DFT results

the gas-phase reaction SnCl4(py) → SnCl4 + pyridine, py: pyridine | a collision-limit estimate on CCSD(T)//PBE0-D3(BJ) (remark: not checked against measurements) | upper-limit estimate of log10(k$_{∞}$ / s⁻¹) at T = 200 °C 10.9 | upper-limit estimate of log10(k$_{∞}$ / s⁻¹) at T = 300 °C 12.1 | upper-limit estimate of log10(k$_{∞}$ / s⁻¹) at T = 400 °C 13.0